[r²SCAN+rVV10] (0001)-oriented α-Al2O3 with a hydroxylated surface (5.1 terminal and 5.1 bridging OH sites/nm²), band of the bend of OH bonded to three Al (the higher in wavenumber of 2 such; 7 modes per cell), computational cell 1.4 nm² in area (remark: not checked against measurements): infrared intensity per cell for polarization perpendicular to the surface = 210 km/mol
[r²SCAN+rVV10] H/Si(110) (H-capped everywhere but the reacting site), band of the bend of SiH bonded to Ge and two Si (2 modes per cell) at the reacting site before the step SiH4(g) → SiH3* + H* (at two bonded surface atoms (bare Ge and bare Ge)), computational cell 1.3 nm² in area (remark: not checked against measurements; this method's intensities are noisy on Si and Ge, and weak ones by twofold or more): infrared intensity per cell for polarization perpendicular to the surface = 1.6 km/mol